According to DFT (PBEsol), the (010) CrZrTaC3 surface (Imm2) (film thickness 4.5 Å) has a net magnetization of 0.1 μB/atom.
At the DFT (PBEsol) level, Sn4HgSe5 (C2/m) shows a D(E) averaged from about 0.4 eV below to about 0.4 eV above EF of 0.268 states/eV per atom.
At the DFT (r2SCAN) level, the (11-20) SrAgBi surface (P63mc) (film thickness 9.8 Å) shows a computed direct band gap of 0.249 eV.
According to DFT (r2SCAN), a neutral Sb vacancy in La4SbN2 (P21/m) (28-atom cell) has a D(E) averaged from about 0.4 eV below to about 0.4 eV above EF of 0.680 states/eV per atom.